We ran optB88-vdW//rev-vdW-DF2 on the (001) surface of NiSi in Pnma (outer planes as cut: Ni/Si/Si/Ni at depths of 0.0/0.6/1.5/2.1 Å, axes: 5.2 × 3.4 × 5.6 Å) (remark: not checked against measurements) and found that its surface energy per unit area is 2.40 J m⁻². We ran rev-vdW-DF2//r2SCAN+rVV10 on MeNH2 adsorbed on Si(111), with one H on each top Si atom (molecularly adsorbed at 0.87 per nm²) (remark: not checked against measurements) and found that its adsorption energy (negative if bound) is -0.21 eV. When the gas-phase reaction WOBr3 → WBr3 + O is calculated with optB88-vdW//PBE0-D3(BJ) (remark: not checked against measurements), the reaction enthalpy ΔrH at T = 298 K is 731.1 kJ mol⁻¹. We ran ωB97M-V/SMD//B3LYP-D4 with no outer waters on the aqueous conversion of [Cd(C2H4NO2)(H2O)4]⁺ (octahedral, singlet, ligand bound by 1 amine N and 1 carboxyl O) to [Cd(C2H4NO2)(H2O)3]⁺ (trigonal bipyramidal, singlet, ligand bound by 1 amine N and 1 carboxyl O) (balanced by liquid water; ligand, in any protonation state: glycinate) (remark: not checked against measurements) and found that its ΔG⦵ at 25 °C is 6.7 kJ mol⁻¹. We ran PBEsol on r2SCAN geometries on the Ti_Ru defect in intermetallic RuAl in Pm3̄m (remark: not checked against measurements) and found that its dissolution energy of Ti with elemental bulk Ti and Ru as reference states is 0.13 eV. When hydrolysis of the Si–N bond in the silicon nitride cluster model Si(NH₂)₂(OH)-NH₂ by water in aqueous solution (extra explicit H2O: 3, medium: pure water, path: associative, not the lowest found) is calculated with DLPNO-CCSD(T)/CBS//B3LYP-D4 plus ωB97M-V/SMD solvation (remark: this method missed its lab check; ωB97M-V's Si-N barriers are far below those from measured etch rates), the effective activation Gibbs energy at 25 °C (maximum rise above the lowest preceding minimum, reactants included) is 70.8 kJ mol⁻¹. When HfP₂ (hafnium phosphide) in Pnma (after r2SCAN structural relaxation, unit cell with b < a < c) is calculated with r2SCAN with spin–orbit coupling + Boltzmann transport with a constant relaxation time (remark: the same calculation in r2SCAN missed its lab check on Hall coefficients for a constant mean free path; the mean Hall coefficient's sign depends on the scattering that is assumed; so anisotropic that a polycrystal's value can lie far from the mean), the ordinary RH at 295 K (H ∥ a, low-field limit, negative if electron-like) is 37.7 ×10⁻¹⁰ m³/C, the weak-field ordinary Hall coefficient at 295 K with the magnetic field along the b axis is -26.9 ×10⁻¹⁰ m³/C, the ordinary Hall resistivity per unit field ρH/B at 295 K for weak B along c (negative for electron-like conduction) is 9.52 ×10⁻¹⁰ m³/C and the ordinary ⟨RH⟩ (295 K, B → 0, orientation average) is 6.79 ×10⁻¹⁰ m³/C. We ran HSE06 on the Oᵢ defect in ZnO (zinc oxide) (charge +1, spin 1/2, about C1 symmetry, nucleus: Zn with 4 O at 1.91 to 2.07 Å, 2.07 Å from the atom with the most spin) (remark: the isotropic part lacks core polarization) and found that its a_iso(⁶⁷Zn) is -8.83 MHz and its ⁶⁷Zn dipolar hyperfine coupling T (A∥ = a_iso + 2T) is 2.25 MHz. When the reaction F* + SiF3* → SiF4 (ligand's removal by a reducing agent's fragment; following SiF4 → SiF3* + F*; the grafted Si is bonded to three Ru of the surface) on bare Ru(0001) (1.01 nm² cell) is calculated with r2SCAN+rVV10 (remark: not checked against measurements; a higher saddle may lie on the way), the overall activation energy, largest rise from any state to a later one, with desorption included is 0.46 eV. When the reaction Mo(cht)(CO)3 → Mo(cht)(CO)2* + CO* (Mo(cht)(CO)3 = tricarbonyl(cycloheptatriene)molybdenum) at a full inhibitor layer of 3-hexyne (bound by hexyne → C6H9* + ½ H2; 3.4 per nm²), less one molecule per cell, on bare (110) face of tungsten (at a gas pressure of 10 Pa, in a 1.48 nm² simulation cell) is calculated with transition-state theory on optB88-vdW//r2SCAN+rVV10 (remark: not checked against measurements; a spectator ligand has slipped on or left its metal; from a constrained structure, not a true saddle; the rate leaves out the wait in a deeper state, so may be far too fast; the top may be a constrained point on the way into the layer; with estimated vibrations), the common logarithm of the net per-site reaction rate in s⁻¹ at 150 °C, competition from other reactions ignored is 0.0, the common logarithm of the net per-site reaction rate in s⁻¹ at 250 °C, competition from other reactions ignored is -0.9 and the common logarithm of the net per-site reaction rate in s⁻¹ at 350 °C, competition from other reactions ignored is -1.5. When an N dangling bond (backed by two Si) near the interface of Si₄O₅N₂ on Si(001) (3.7 Å into the amorphous Si4O5N2 from interface 2, total charge 0, reaction: N-H → bare N + H on a nearby anion) is calculated with r2SCAN + transition-state theory with a kT/h prefactor (remark: one path at one site in one model; not checked against measurements), the log10 of the ZPE-corrected forward rate constant in s⁻¹ at 125 °C is -23.3, the log10 of the ZPE-corrected forward rate constant in s⁻¹ at 400 °C is -8.3, the log10 k_−1 (k_−1 in s⁻¹, reverse step, ZPE-corrected) at 125 °C is 9.4 and the log10 k_−1 (k_−1 in s⁻¹, reverse step, ZPE-corrected) at 400 °C is 11.0. We ran ωB97M-V/SMD//B3LYP-D4 with 12 explicit outer waters and a learned potential's vibrations on the aqueous conversion of [Cu(C2H7NO)2(H2O)2]²⁺ (octahedral, doublet, ligand bound by 2 alcohol OH and 2 amine N, protonated at coordinated alcohol O ×2) to [Cu(C2H7NO)2(H2O)3]²⁺ (octahedral, doublet, ligand bound by 1 alcohol OH and 2 amine N, protonated at alcohol O and coordinated alcohol O) (balanced by liquid water; ligand, in any protonation state: ethanolamine) (remark: not checked against measurements; unsure by about 10 kJ/mol) and found that its ΔG⦵ at 25 °C is 14.0 kJ mol⁻¹. We ran r2SCAN-D4//ωB97X-D3(BJ) on the gas-phase dissociative ionization e⁻ + PGMEA → CH3OCH2CH(CH3)OCO⁺ (as loosely held pieces) + CH3 + 2 e⁻ (parent molecule: 1-methoxy-2-propyl acetate) and found that its thermodynamic threshold (T = 0 K) is 9.65 eV. We ran r2SCAN-D4/SMD//B3LYP-D4 on aqueous-phase Si–O bond cleavage by H2O, aided by H₃PO₄, in the SiO_xN_y model cluster Si(NH₂)₂(OH)-OSiH₃ (microsolvated by 3 extra waters, 1 mol/L etchant, associative route) (remark: this method missed its lab check; probably overstates the barrier, as another protonated group would leave first) and found that its effective activation Gibbs energy at 25 °C (maximum rise above the lowest preceding minimum, reactants included) is 51.3 kJ mol⁻¹ and its log10 of the pseudo-first-order Eyring rate constant per bond in s⁻¹ at 25 °C and 1 mol/L etchant is 3.8. When an inhibitor layer of methanethiol (bound by MeSH + OH* → CH3S* + H2O) on a-Al₂O₃ slab with 7.2 surface OH per nm² (1.11 nm² supercell) is calculated with optB88-vdW//r2SCAN+rVV10 (remark: r2SCAN+rVV10 missed its lab check on layers' densities and losses; one patch of a glass that a learned potential made; the full layer is unfavourable at 200 °C and 100 Pa; the slab has a lower form), the saturation coverage θ_sat (filled until no sites remain or further molecules gain over 0.5 eV less than the first) is 5.4 molecules per nm². We ran r2SCAN on an ordered alloy with Mn on 1 of 8 Al sites in AlN (aluminum nitride) in P6₃mc (wurtzite-type, uncharged Al₇MnN₈ cell in space group P3m1, [0001] tensile loading with all other stresses relaxed to zero) and found that its total magnetization per 16-atom cell under 0% tensile strain is 4 μB, its total magnetization per 16-atom cell under 1% tensile strain is 4 μB, its total magnetization per 16-atom cell under 2.5% tensile strain is 4 μB, its total magnetization per 16-atom cell under 5% tensile strain is 4 μB, its total magnetization per 16-atom cell under 7.5% tensile strain is 4 μB and its total magnetization per 16-atom cell under 10% tensile strain is 4 μB.